Relaxed structures from a DFT study of these cases:
- an O vacancy with added 2 H near the interface of SiO2 on GaN(1-100)
- an O vacancy near the interface of SiO2 on GaN(1-100)

They can include metastable forms and reference structures, such as a clean host or a free molecule. Learned potentials proposed many of the starting structures, and made any amorphous part.

A periodic cell (Ga80H6N80O69Si35, charge +1, net moment 1 μB), relaxed in r2SCAN:
270
Lattice="12.7344 0 0 0 10.3688 0 -0.7418 0.9081 25.2844" pbc="T T T"
N 10.888 4.724 0.401
Ga 10.899 2.751 0.583
N 4.574 4.856 0.637
Ga 10.928 7.956 0.637
Ga 1.388 8.059 0.602
N 10.845 9.91 0.642
N 1.458 10.048 0.587
Ga 1.4 2.811 0.669
N 7.708 4.633 0.691
N 1.393 4.764 0.659
Ga 7.728 8.033 0.677
Ga 4.589 2.898 0.794
Ga 4.545 8.077 0.794
N 4.618 10.031 0.817
Ga 7.726 2.718 0.931
N 7.693 10 0.892
Ga 12.515 0.257 1.482
Ga 9.333 5.383 1.533
Ga 12.477 5.442 1.456
N 12.507 2.207 1.562
Ga 2.962 5.497 1.589
N 9.333 7.33 1.607
N 12.541 7.393 1.577
Ga 9.338 0.231 1.712
Ga 2.981 0.298 1.679
N 2.976 2.249 1.673
N 9.398 2.176 1.715
Ga 6.167 5.444 1.652
N 2.916 7.438 1.666
N 6.154 7.386 1.676
Ga 6.144 0.283 1.826
N 6.108 2.223 1.825
N 12.495 4.804 3.34
Ga 12.502 2.842 3.4
N 2.963 4.826 3.431
N 9.335 4.793 3.409
Ga 9.332 7.99 3.442
Ga 12.52 8.026 3.408
N 12.518 9.99 3.365
Ga 9.36 2.841 3.507
Ga 2.959 2.871 3.49
N 6.144 4.817 3.492
Ga 2.935 8.043 3.49
Ga 6.149 8.018 3.51
N 9.336 9.947 3.516
N 2.959 10 3.49
Ga 6.141 2.869 3.597
N 6.139 9.966 3.602
Ga 1.342 5.448 4.325
Ga 10.933 5.439 4.327
Ga 7.757 0.246 4.445
Ga 10.949 0.244 4.359
Ga 1.345 0.268 4.355
Ga 4.532 0.265 4.447
N 1.348 2.224 4.37
N 7.766 2.205 4.444
N 10.951 2.2 4.398
Ga 7.757 5.441 4.382
Ga 4.538 5.46 4.393
N 1.347 7.398 4.397
N 4.534 7.405 4.417
N 7.75 7.385 4.414
N 10.937 7.387 4.36
N 4.528 2.219 4.452
Ga 1.353 2.856 6.201
Ga 10.923 2.851 6.217
N 1.354 4.811 6.187
N 4.549 4.812 6.238
N 7.743 4.804 6.231
N 10.917 4.805 6.189
Ga 1.36 8.036 6.227
Ga 7.735 8.03 6.248
Ga 10.921 8.031 6.191
N 1.358 9.993 6.203
N 10.928 9.986 6.207
Ga 4.543 2.859 6.262
Ga 7.75 2.851 6.262
Ga 4.54 8.036 6.253
N 4.537 9.986 6.269
N 7.74 9.981 6.275
Ga 2.94 0.256 7.149
Ga 9.344 0.258 7.144
Ga 12.51 0.262 7.121
N 2.938 2.212 7.141
N 12.504 2.216 7.138
Ga 6.149 5.448 7.15
Ga 9.338 5.445 7.135
Ga 12.5 5.449 7.117
Ga 2.943 5.455 7.124
N 9.343 7.396 7.147
N 12.497 7.396 7.136
N 6.149 2.213 7.168
N 9.343 2.214 7.18
N 2.948 7.404 7.183
N 6.133 7.398 7.18
Ga 6.134 10.623 7.164
Ga -0.245 2.862 8.95
Ga 2.958 2.854 8.951
Ga 6.15 2.857 8.989
Ga 9.319 2.858 9.007
N -0.241 4.812 8.983
N 2.951 4.81 8.973
N 6.153 4.811 9.003
N 9.33 4.808 8.991
Ga -0.238 8.048 8.958
Ga 2.95 8.037 9.036
Ga 6.12 8.033 9.022
Ga 9.333 8.045 8.97
N -0.23 9.999 8.959
N 2.948 9.987 8.989
N 6.128 9.984 8.999
N 9.331 10 8.988
N 1.351 2.212 9.84
N 4.55 2.189 9.875
N 10.921 2.231 9.934
Ga 7.751 5.437 9.933
Ga 10.903 5.449 9.909
Ga 1.36 5.481 9.859
Ga 4.547 5.465 9.882
N 1.318 7.411 9.905
N 7.747 7.388 9.885
N 10.925 7.399 9.918
Ga 1.359 10.615 9.888
Ga 4.534 10.589 9.929
Ga 7.719 10.646 9.881
Ga 10.931 10.641 9.879
N 7.725 2.236 9.962
N 4.534 7.409 10.022
Ga 1.365 2.881 11.6
Ga 4.566 2.856 11.654
Ga 10.908 2.88 11.748
N 1.374 4.845 11.739
N 4.555 4.803 11.706
Ga 7.77 8.065 11.673
Ga 10.942 8.059 11.723
N 1.36 10.009 11.72
N 7.715 10.014 11.693
N 10.944 10.005 11.707
Ga 7.699 2.87 11.811
N 7.781 4.811 11.805
N 10.896 4.826 11.796
Ga 1.436 8.043 11.804
N 4.524 9.97 11.776
Ga 4.543 8.016 11.944
N 2.933 2.256 12.519
N -0.174 2.219 12.639
N 9.328 2.192 12.643
Ga -0.23 5.491 12.575
Ga 2.998 5.528 12.602
Ga 9.32 10.627 12.58
Ga 6.152 5.441 12.664
N 6.291 7.376 12.698
N 9.351 7.468 12.656
Ga -0.212 10.544 12.676
Ga 2.937 10.578 12.73
Ga 6.133 10.559 12.707
N 6.076 2.173 12.756
Ga 9.325 5.492 12.817
N -0.246 7.382 12.83
N 3.435 7.185 13.397
H 9.356 2.469 13.626
H 2.823 4.417 14.036
Si 2.889 2.88 14.104
O 5.992 4.48 14.204
O 6.16 9.58 14.249
O 9.294 9.842 14.194
H 2.863 10.351 14.239
Si 0.013 2.727 14.255
Si 5.776 2.909 14.342
O -0.177 4.421 14.276
Si 9.323 8.246 14.261
O -0.137 9.628 14.273
Si 6.489 8.013 14.353
Si 12.237 8.078 14.465
O 9.482 5.019 14.585
O 1.508 2.496 14.835
O 4.242 2.577 14.86
O 7.971 7.68 14.94
O 10.703 7.782 14.94
O 11.638 1.949 15.082
H -0.049 4.927 15.097
Si 3.887 7.306 15.067
O 5.496 7.116 15.244
O 6.6 2.159 15.471
O 0.253 7.225 15.644
O 3.699 8.771 15.783
O 3.146 6.157 15.956
Si 9.32 4.716 16.163
O 7.875 4.112 16.512
Si 11.339 2.297 16.645
O 10.396 3.574 16.59
Si 7.245 2.68 16.858
O 8.26 1.475 17.118
O 9.57 5.886 17.236
O 0.021 2.731 17.276
Si 0.19 7.446 17.293
O 10.76 1.021 17.425
Si 3.934 9.07 17.37
O 0.509 9.018 17.469
Si 2.908 6.268 17.577
O 2.844 10.223 17.718
O 1.315 6.415 17.84
O 5.334 9.543 18.048
O 6.306 2.894 18.135
O 11.568 7.15 18.093
O 3.654 7.617 18.065
Si 9.338 1.085 18.22
O 3.503 4.983 18.332
Si 1.446 9.88 18.463
Si 10.16 6.521 18.6
Si 0.436 2.413 18.819
O 8.969 10.068 18.871
O 0.717 0.839 18.972
O 1.718 3.276 19.122
O 9.048 7.56 19.113
O 9.426 2.285 19.302
O 4.204 2.692 19.541
Si 3.136 3.883 19.474
Si 5.796 2.47 19.608
O 1.802 8.912 19.68
Si 5.659 9.757 19.651
O 11.98 2.889 19.777
O 6.109 0.922 19.894
O 10.446 5.582 19.91
Si 8.572 8.884 19.881
O 6.957 8.872 20.096
Si 10.594 2.393 20.433
O 4.308 9.463 20.522
O 6.473 3.339 20.798
Si 2.901 8.688 20.836
O 10.846 0.896 20.944
O 3.059 4.554 20.929
O 3.262 7.132 20.906
O 8.157 5.338 21.126
O 5.429 5.711 21.211
Si 9.759 5.088 21.31
O 9.428 9.071 21.255
O 10.097 3.506 21.481
Si 6.703 4.754 21.55
Si 3.839 5.802 21.564
O 12.062 8.987 21.773
Si 10.714 9.905 21.812
O 2.067 9.114 22.14
O 10.336 5.786 22.687
Si 0.59 9.286 22.788
O 3.459 5.777 23.144
O 0.332 10.879 23.089
O 6.733 4.689 23.171
O 10.547 10.445 23.319
O 2.633 0.905 23.831
O 8.215 11.058 23.813
O 8.266 6.642 23.938
O 5.428 11.092 23.873
Si 9.873 6.49 24.087
O 5.621 6.824 24.103
Si 1.096 1.301 24.245
Si 6.902 5.877 24.245
O 0.548 8.434 24.155
Si 9.745 1.056 24.282
O 10.088 2.622 24.353
O 0.781 2.864 24.351
Si 4.034 6.636 24.374
O 10.444 7.948 24.352
Si 6.861 1.185 24.533
Si 4.031 1.322 24.49
O 4.076 2.918 24.534
O 3.475 8.118 24.511
H 7.015 8.747 24.453
O 6.954 2.757 24.655
H 0.686 6.017 24.979

A periodic cell (Ga80H6N80O69Si35, charge +1, net moment 1 μB), relaxed in r2SCAN:
270
Lattice="12.7344 0 0 0 10.3688 0 -0.7418 0.9081 25.2844" pbc="T T T"
N 10.889 4.718 0.408
Ga 10.9 2.744 0.588
N 4.571 4.848 0.624
Ga 10.928 7.95 0.644
Ga 1.388 8.053 0.601
N 10.845 9.904 0.641
N 1.458 10.042 0.588
Ga 1.4 2.804 0.674
N 7.71 4.625 0.693
N 1.392 4.758 0.66
Ga 7.732 8.026 0.685
Ga 4.589 2.89 0.794
Ga 4.544 8.068 0.791
N 4.617 10.023 0.818
Ga 7.727 2.711 0.937
N 7.693 9.993 0.897
Ga 12.516 0.25 1.487
Ga 9.334 5.376 1.541
Ga 12.479 5.435 1.463
N 12.507 2.2 1.565
Ga 6.165 5.436 1.649
Ga 2.963 5.489 1.587
N 9.337 7.323 1.617
N 12.544 7.387 1.581
Ga 9.34 0.224 1.718
Ga 2.981 0.291 1.682
N 2.976 2.242 1.675
N 9.4 2.168 1.72
N 2.916 7.431 1.665
N 6.153 7.379 1.676
Ga 6.143 0.276 1.829
N 6.107 2.216 1.827
N 12.5 4.797 3.343
Ga 12.505 2.834 3.404
N 2.966 4.82 3.429
N 9.342 4.786 3.415
Ga 12.526 8.019 3.415
N 12.522 9.983 3.368
Ga 9.366 2.834 3.513
Ga 2.961 2.865 3.493
N 6.146 4.811 3.491
Ga 2.936 8.035 3.492
Ga 6.151 8.01 3.512
Ga 9.343 7.983 3.454
N 9.344 9.94 3.521
N 2.96 9.992 3.493
Ga 6.143 2.862 3.599
N 6.142 9.959 3.605
Ga 1.347 5.44 4.329
Ga 10.941 5.432 4.335
Ga 7.763 0.239 4.445
Ga 10.957 0.235 4.37
Ga 1.346 0.26 4.36
Ga 4.533 0.258 4.449
N 1.351 2.216 4.374
N 7.769 2.198 4.444
N 10.957 2.192 4.405
Ga 7.762 5.434 4.382
Ga 4.54 5.454 4.393
N 1.35 7.391 4.407
N 4.534 7.398 4.419
N 7.756 7.378 4.413
N 10.949 7.38 4.38
N 4.53 2.212 4.454
Ga 1.356 2.848 6.206
Ga 10.933 2.843 6.225
N 1.359 4.803 6.191
N 4.552 4.807 6.24
N 7.753 4.798 6.231
N 10.931 4.798 6.197
Ga 1.364 8.03 6.239
Ga 7.749 8.024 6.244
Ga 10.944 8.023 6.216
N 1.361 9.986 6.21
N 10.942 9.976 6.22
Ga 7.759 2.845 6.261
Ga 4.546 2.854 6.263
Ga 4.54 8.03 6.256
N 4.539 9.98 6.272
N 7.751 9.975 6.275
N 2.942 2.207 7.145
Ga 2.945 5.447 7.128
Ga 6.156 5.443 7.143
Ga 9.348 5.437 7.137
Ga 12.512 5.442 7.133
Ga 9.355 10.62 7.147
Ga 12.52 10.618 7.144
N 6.155 2.209 7.165
N 9.35 2.207 7.183
N 12.512 2.205 7.153
N -0.212 7.391 7.192
N 2.947 7.397 7.2
N 6.142 7.392 7.166
N 9.356 7.388 7.152
Ga 2.941 10.62 7.152
Ga 6.143 10.62 7.155
Ga 2.957 2.849 8.954
Ga -0.235 2.853 8.964
Ga 6.161 2.857 8.981
Ga 9.331 2.851 9.008
N -0.226 4.808 9
N 2.951 4.806 8.983
N 6.162 4.81 9.002
N 9.342 4.801 8.995
Ga -0.196 8.032 9.031
Ga 2.952 8.037 9.047
Ga 6.138 8.033 8.996
Ga 9.354 8.038 8.971
N -0.214 9.981 8.992
N 2.95 9.982 8.995
N 6.137 9.982 8.99
N 9.344 9.992 8.994
N 1.359 2.189 9.857
N 4.558 2.197 9.868
N 10.928 2.221 9.947
Ga 7.762 5.433 9.925
Ga 10.912 5.439 9.921
Ga 1.368 5.474 9.887
Ga 4.554 5.461 9.871
N 7.757 7.383 9.871
N 10.938 7.389 9.947
Ga 1.372 10.593 9.92
Ga 4.544 10.604 9.902
Ga 7.728 10.645 9.871
Ga 10.937 10.63 9.896
N 7.732 2.233 9.96
N 4.547 7.407 9.991
N 1.384 7.412 10.069
Ga 1.356 2.874 11.607
Ga 4.576 2.858 11.645
Ga 7.764 8.067 11.647
N 4.558 4.81 11.709
Ga 10.924 8.05 11.749
N 4.528 9.993 11.748
N 7.711 10.012 11.685
N 10.939 9.996 11.734
Ga 7.706 2.866 11.803
Ga 10.908 2.87 11.759
N 1.356 4.832 11.758
N 7.787 4.808 11.803
N 10.892 4.817 11.811
Ga 4.574 8.05 11.848
N 1.383 9.981 11.776
Ga 1.417 8.045 11.979
N 2.941 2.272 12.52
Ga 6.161 5.431 12.647
Ga -0.244 5.474 12.606
Ga 2.99 5.474 12.596
N 6.249 7.376 12.639
Ga 9.308 10.62 12.594
N -0.171 2.204 12.655
N 9.326 2.184 12.655
N 9.315 7.462 12.669
Ga -0.217 10.541 12.7
Ga 2.965 10.613 12.73
Ga 6.135 10.573 12.688
N 6.079 2.179 12.753
Ga 9.324 5.485 12.821
N -0.264 7.37 12.892
N 3.13 7.351 13.171
H 9.346 2.465 13.637
Si 2.9 2.868 14.115
H 2.844 4.418 14.052
O 6.007 4.486 14.201
O 6.082 9.577 14.224
O 9.177 9.829 14.204
H 2.912 10.426 14.243
Si 0.02 2.711 14.271
Si 5.788 2.915 14.337
O -0.174 4.402 14.303
Si 6.384 8.008 14.288
Si 9.223 8.233 14.271
O -0.185 9.627 14.303
Si 12.151 8.088 14.511
O 9.534 5.052 14.596
O 1.519 2.483 14.844
O 4.257 2.582 14.868
Si 3.666 7.43 14.918
O 7.846 7.647 14.916
O 5.259 7.109 15.023
O 10.61 7.806 14.966
O 11.643 1.933 15.097
H -0.09 4.899 15.135
O 6.619 2.165 15.461
O 0.15 7.251 15.701
O 3.603 8.858 15.708
O 2.933 6.277 15.816
Si 9.358 4.73 16.167
O 7.908 4.121 16.475
O 10.429 3.587 16.602
Si 11.351 2.294 16.658
Si 7.267 2.701 16.84
O 8.263 1.484 17.118
O 0.042 2.712 17.276
O 9.591 5.891 17.255
Si 0.12 7.501 17.339
Si 3.885 9.105 17.309
O 10.762 1.029 17.446
Si 2.82 6.309 17.468
O 0.46 9.072 17.485
O 2.806 10.255 17.693
O 1.255 6.462 17.855
O 3.62 7.628 17.95
O 5.29 9.557 17.992
O 6.332 2.965 18.108
Si 9.331 1.081 18.225
O 3.433 4.995 18.161
O 11.514 7.234 18.169
Si 1.426 9.911 18.471
Si 10.128 6.534 18.637
Si 0.432 2.437 18.833
O 8.971 10.044 18.84
O 0.735 0.871 19.027
O 1.688 3.335 19.14
O 8.974 7.532 19.141
O 9.397 2.27 19.321
O 4.194 2.756 19.439
Si 3.126 3.949 19.38
Si 5.782 2.522 19.558
Si 5.626 9.803 19.595
O 1.802 8.911 19.655
O 6.087 0.967 19.81
O 11.948 2.906 19.757
O 10.442 5.588 19.931
Si 8.537 8.891 19.873
O 6.918 8.92 20.061
Si 10.581 2.388 20.435
O 4.278 9.551 20.479
O 6.434 3.362 20.781
O 3.103 4.649 20.819
Si 2.898 8.739 20.823
O 10.853 0.89 20.932
O 3.327 7.205 20.898
O 8.167 5.322 21.143
O 5.47 5.762 21.2
O 9.401 9.086 21.242
Si 9.767 5.079 21.332
O 10.099 3.496 21.493
Si 3.878 5.856 21.531
Si 6.703 4.762 21.552
O 12.046 8.986 21.77
Si 10.698 9.904 21.805
O 2.049 9.143 22.12
O 10.35 5.775 22.702
Si 0.574 9.293 22.784
O 3.478 5.787 23.106
O 0.318 10.884 23.093
O 6.711 4.681 23.171
O 10.534 10.445 23.309
O 2.628 0.897 23.832
O 8.21 11.055 23.814
O 8.268 6.619 23.931
O 5.426 11.085 23.876
Si 9.874 6.481 24.098
O 5.625 6.824 24.107
O 0.547 8.436 24.147
Si 1.093 1.298 24.248
Si 6.899 5.867 24.248
Si 9.74 1.052 24.285
O 10.085 2.617 24.356
O 0.783 2.861 24.353
Si 4.035 6.63 24.361
O 10.436 7.944 24.356
Si 6.858 1.18 24.538
Si 4.027 1.313 24.492
O 4.071 2.91 24.533
O 3.471 8.111 24.504
H 7.034 8.735 24.461
O 6.951 2.752 24.66
H 0.682 6.007 24.979

A periodic cell (Ga80H6N80O69Si35), relaxed in r2SCAN:
270
Lattice="12.7344 0 0 0 10.3688 0 -0.7418 0.9081 25.2844" pbc="T T T"
N 10.898 4.711 0.413
Ga 10.908 2.738 0.598
N 4.577 4.842 0.626
Ga 1.396 8.048 0.607
N 10.855 9.897 0.648
N 1.467 10.038 0.601
Ga 1.407 2.799 0.689
N 7.717 4.613 0.692
N 1.399 4.752 0.67
Ga 10.935 7.942 0.652
Ga 7.742 8.019 0.695
Ga 4.596 2.886 0.806
Ga 4.554 8.06 0.801
N 4.626 10.016 0.83
N 7.702 9.987 0.907
Ga 7.736 2.703 0.952
Ga 12.524 0.243 1.499
Ga 9.34 5.367 1.544
Ga 12.485 5.429 1.472
N 12.514 2.194 1.577
Ga 2.972 5.484 1.595
N 9.345 7.316 1.628
N 12.552 7.382 1.588
Ga 9.351 0.216 1.728
Ga 2.989 0.285 1.695
N 2.985 2.236 1.687
N 9.409 2.161 1.732
Ga 6.174 5.428 1.651
N 2.924 7.426 1.673
N 6.163 7.372 1.686
Ga 6.151 0.269 1.841
N 6.114 2.209 1.838
Ga 12.513 2.828 3.419
N 2.973 4.815 3.436
N 9.35 4.779 3.42
N 12.506 4.791 3.351
Ga 12.533 8.012 3.426
N 12.53 9.976 3.377
Ga 9.374 2.826 3.528
Ga 2.968 2.859 3.507
N 6.154 4.806 3.494
Ga 2.943 8.029 3.503
Ga 6.16 8.002 3.525
Ga 9.352 7.975 3.468
N 9.353 9.933 3.53
N 2.967 9.986 3.503
Ga 6.149 2.857 3.612
N 6.149 9.952 3.614
Ga 1.353 5.434 4.342
Ga 10.966 0.228 4.385
Ga 1.354 0.255 4.375
N 1.358 2.211 4.385
N 10.966 2.185 4.417
Ga 4.548 5.448 4.403
Ga 7.77 5.426 4.393
Ga 10.947 5.424 4.35
N 1.357 7.385 4.415
N 4.541 7.393 4.427
N 7.764 7.37 4.423
N 10.96 7.374 4.392
Ga 7.77 0.232 4.458
Ga 4.54 0.253 4.463
N 4.537 2.207 4.465
N 7.774 2.192 4.453
Ga 1.363 2.842 6.225
Ga 10.945 2.834 6.244
N 1.363 4.797 6.195
N 4.558 4.802 6.242
N 7.761 4.79 6.236
N 10.939 4.791 6.205
Ga 10.957 8.013 6.237
N 1.368 9.98 6.217
N 10.953 9.967 6.228
Ga 4.549 2.849 6.282
Ga 7.761 2.836 6.277
Ga 1.37 8.024 6.253
Ga 4.545 8.024 6.27
Ga 7.757 8.015 6.261
N 4.543 9.974 6.279
N 7.756 9.967 6.281
Ga 2.949 5.44 7.141
N -0.211 2.198 7.169
N 2.948 2.203 7.159
N 6.156 2.203 7.177
N 9.355 2.196 7.179
Ga 6.164 5.433 7.156
Ga 9.357 5.426 7.158
Ga 12.519 5.431 7.155
N -0.198 7.383 7.209
N 2.951 7.392 7.205
N 6.147 7.384 7.172
N 9.366 7.377 7.158
Ga -0.204 10.611 7.165
Ga 2.946 10.617 7.17
Ga 6.147 10.614 7.169
Ga 9.363 10.609 7.159
Ga -0.216 2.839 9
Ga 2.955 2.845 8.985
Ga 6.15 2.846 9.011
Ga 9.338 2.838 9.014
N -0.217 4.797 9.002
N 2.951 4.804 8.973
N 6.168 4.799 8.997
N 9.353 4.789 9.004
Ga 6.14 8.025 9.01
Ga 9.37 8.019 8.988
N -0.202 9.971 8.999
N 2.952 9.979 8.998
N 6.138 9.975 8.992
N 9.351 9.973 8.99
Ga -0.178 8.022 9.063
Ga 2.953 8.035 9.061
N 1.376 2.188 9.897
N 4.549 2.197 9.9
N 7.739 2.216 9.945
N 10.925 2.202 9.929
Ga 7.766 5.411 9.941
Ga 1.374 5.462 9.921
Ga 4.554 5.452 9.875
N 7.763 7.362 9.861
Ga 4.543 10.606 9.921
Ga 7.736 10.628 9.876
Ga 10.942 10.611 9.91
Ga 10.932 5.415 9.958
N 4.547 7.403 9.984
N 10.952 7.367 9.951
Ga 1.381 10.591 9.953
N 1.4 7.408 10.088
Ga 7.773 8.036 11.646
Ga 1.386 2.871 11.691
Ga 4.516 2.856 11.713
N 1.368 4.839 11.73
N 4.561 4.813 11.67
N 10.94 9.947 11.722
N 4.516 9.982 11.743
N 7.72 9.978 11.674
Ga 7.712 2.837 11.801
Ga 10.919 2.849 11.76
N 7.783 4.781 11.81
N 10.909 4.797 11.819
Ga 4.566 8.042 11.848
Ga 10.955 8.001 11.772
N 1.395 9.95 11.78
Ga 1.42 8.022 12.024
N -0.21 2.137 12.58
N 9.326 2.148 12.634
N 6.246 7.343 12.61
Ga 9.322 10.585 12.594
N 6.104 2.143 12.697
N 2.934 2.32 12.668
Ga 2.994 5.377 12.671
Ga 6.136 5.384 12.652
N 9.32 7.42 12.655
Ga -0.211 10.541 12.687
Ga 6.132 10.55 12.663
Ga -0.206 5.363 12.761
Ga 9.342 5.441 12.821
Ga 2.954 10.672 12.766
N -0.243 7.321 12.909
N 3.1 7.36 13.102
H 9.361 2.424 13.618
H 2.991 4.55 14.002
Si -0.004 2.697 14.216
O -0.025 4.302 14.247
O 5.878 4.404 14.173
O 6.096 9.547 14.195
O 9.164 9.777 14.194
H 2.909 10.23 14.211
Si 5.776 2.811 14.3
Si 6.376 7.974 14.256
Si 9.22 8.182 14.261
O -0.249 9.621 14.273
Si 2.849 2.806 14.484
Si 12.146 8.076 14.51
O 9.494 5.014 14.598
O 1.401 2.045 14.701
O 4.343 2.229 14.794
O 5.219 7.08 14.948
Si 3.634 7.453 14.866
O 7.831 7.599 14.893
O 10.604 7.748 14.95
O 11.525 1.98 15.02
O 6.77 2.19 15.375
H 2.713 3.711 15.651
O 0.177 7.363 15.735
O 3.646 8.875 15.68
O 2.887 6.348 15.794
Si 9.37 4.738 16.181
O 7.906 4.173 16.541
Si 11.343 2.312 16.591
O 10.399 3.591 16.676
Si 7.274 2.729 16.808
O 8.231 1.502 17.166
O 0.052 2.675 17.209
O 9.611 5.933 17.238
Si 3.901 9.126 17.28
O 10.76 1.052 17.413
Si 2.803 6.357 17.44
Si 0.12 7.564 17.357
O 0.437 9.14 17.545
O 2.824 10.277 17.663
O 1.26 6.539 17.889
O 3.631 7.66 17.933
O 6.243 2.96 18.016
O 5.302 9.578 17.984
O 3.445 5.058 18.145
Si 9.349 1.091 18.211
O 11.513 7.288 18.192
Si 1.454 9.968 18.473
Si 10.138 6.556 18.628
Si 0.437 2.482 18.768
O 9.027 10.03 18.806
O 0.816 0.945 19.049
O 1.647 3.445 19.088
O 8.967 7.524 19.165
Si 3.105 4.002 19.337
O 9.396 2.239 19.353
O 4.149 2.783 19.41
Si 5.74 2.553 19.491
Si 5.64 9.837 19.579
O 11.943 2.931 19.696
O 1.837 8.977 19.667
O 6.069 1.01 19.787
O 10.454 5.601 19.923
Si 8.56 8.912 19.856
O 6.943 8.974 20.053
Si 10.611 2.396 20.417
O 4.312 9.574 20.495
O 6.413 3.41 20.701
O 3.114 4.679 20.796
Si 2.925 8.773 20.826
O 10.925 0.915 20.95
O 3.339 7.236 20.904
O 8.182 5.317 21.146
O 5.483 5.799 21.206
O 9.424 9.122 21.228
Si 9.786 5.082 21.317
O 10.136 3.505 21.485
Si 6.704 4.773 21.523
Si 3.886 5.878 21.517
O 12.066 8.986 21.78
Si 10.727 9.922 21.797
O 2.073 9.153 22.137
O 10.361 5.777 22.7
Si 0.595 9.293 22.789
O 6.709 4.666 23.149
O 3.485 5.793 23.097
O 0.327 10.88 23.111
O 10.543 10.442 23.31
O 2.637 0.896 23.847
O 8.219 11.05 23.827
O 8.274 6.597 23.933
O 5.435 11.081 23.89
Si 9.881 6.472 24.096
O 5.635 6.809 24.114
Si 6.904 5.841 24.239
O 0.562 8.433 24.154
Si 9.752 1.045 24.289
Si 1.102 1.294 24.262
O 10.093 2.611 24.367
O 0.793 2.858 24.368
Si 4.043 6.623 24.358
O 10.435 7.937 24.365
Si 6.868 1.177 24.55
Si 4.038 1.309 24.505
O 4.083 2.905 24.547
O 3.487 8.106 24.513
H 7.045 8.725 24.472
O 6.961 2.749 24.671
H 0.689 5.998 24.988
